DFT results

Q: What does a dielectric-dependent hybrid+SOC give for β-Al0.5Ga1.5O3/β-AlGaO3 on β-Al0.5Ga1.5O3(010)?
A: The conduction band lineup (second layer measured from the first layer) is 0.616 eV, the calculated energy gap of the first layer is 5.58 eV and the calculated energy gap of the second layer is 6.26 eV.

Q: What does HSE06+SOC give for an InAsP (P content 56.25%)/In0.5Al0.5As0.75P0.25 heterostructure (substrate: InP(001))?
A: The conduction band lineup (second layer measured from the first layer) is 0.534 eV, the valence band lineup (first layer measured from the second layer) is 0.158 eV, the calculated energy gap of the first layer is 0.896 eV and the calculated energy gap of the second layer is 1.59 eV.

Task: estimate the HSE06+SOC result for an Al0.0625Ga0.9375As0.5Sb0.5/InAlAs (In content 6.25%) heterostructure (substrate: InP(110)).
Answer: conduction band lineup (second layer measured from the first layer) 0.229 eV, valence band lineup (first layer measured from the second layer) 0.757 eV, calculated energy gap of the first layer 0.810 eV and calculated energy gap of the second layer 1.80 eV

Task: estimate the HSE06+SOC result for a ZnCdSe (Zn content 18.75%)/MgSeTe (Te content 18.75%) heterostructure (substrate: Zn0.125Cd0.875Se(001)).
Answer: conduction band lineup (second layer measured from the first layer) 1.18 eV, valence band lineup (first layer measured from the second layer) 0.334 eV, calculated energy gap of the first layer 1.48 eV and calculated energy gap of the second layer 3.00 eV

Q: What does HSE06+SOC give for an InAs/Al0.5625Ga0.4375As0.3125Sb0.6875 heterostructure (substrate: InP(001))?
A: The conduction band lineup (second layer measured from the first layer) is 1.16 eV, the valence band lineup (first layer measured from the second layer) is -0.216 eV, the calculated energy gap of the first layer is 0.319 eV and the calculated energy gap of the second layer is 1.26 eV.

Task: estimate the a dielectric-dependent hybrid+SOC result for a La0.5Bi0.5ScO3/CaSnO3 heterostructure (substrate: GdScO3(001)) (remark: this method failed a lab check: barrier for electrons).
Answer: conduction band lineup (second layer measured from the first layer) -0.474 eV

Task: estimate the HSE06+SOC result for InAs/Al0.1875Ga0.8125Sb on InAs(001).
Answer: conduction band lineup (second layer measured from the first layer) 1.03 eV, valence band lineup (first layer measured from the second layer) -0.524 eV, calculated energy gap of the first layer 0.300 eV and calculated energy gap of the second layer 0.810 eV

Task: estimate the HSE06+SOC result for GaP0.3125Sb0.6875/In0.0625Al0.9375P on In0.0816Ga0.9184As(110).
Answer: conduction band lineup (second layer measured from the first layer) -0.121 eV, valence band lineup (first layer measured from the second layer) 1.61 eV, calculated energy gap of the first layer 0.518 eV and calculated energy gap of the second layer 2.01 eV

Q: What does HSE06+SOC give for a GaAsSb (Sb content 50%)/InAlAs (In content 75%) heterostructure (substrate: InP(001))?
A: The conduction band lineup (second layer measured from the first layer) is -0.296 eV, the valence band lineup (first layer measured from the second layer) is 0.434 eV, the calculated energy gap of the first layer is 0.741 eV and the calculated energy gap of the second layer is 0.878 eV.

Task: estimate the HSE06+SOC result for an In0.25Ga0.75As0.125Sb0.875/In0.375Al0.625As0.5Sb0.5 heterostructure (substrate: GaSb(001)).
Answer: conduction band lineup (second layer measured from the first layer) 0.357 eV, valence band lineup (first layer measured from the second layer) 0.473 eV, calculated energy gap of the first layer 0.361 eV and calculated energy gap of the second layer 1.19 eV

Q: What does HSE06+SOC give for an In0.4375Al0.5625As0.25P0.75/In0.25Al0.75As0.25P0.75 heterostructure (substrate: In0.125Ga0.875As(001))?
A: The conduction band lineup (second layer measured from the first layer) is -0.159 eV, the valence band lineup (first layer measured from the second layer) is 0.00553 eV, the calculated energy gap of the first layer is 2.05 eV and the calculated energy gap of the second layer is 1.90 eV.

Q: What does HSE06+SOC give for an InAs/InAsP (P content 87.5%) heterostructure (substrate: InP(001))?
A: The conduction band lineup (second layer measured from the first layer) is 0.415 eV, the valence band lineup (first layer measured from the second layer) is 0.501 eV, the calculated energy gap of the first layer is 0.319 eV and the calculated energy gap of the second layer is 1.23 eV.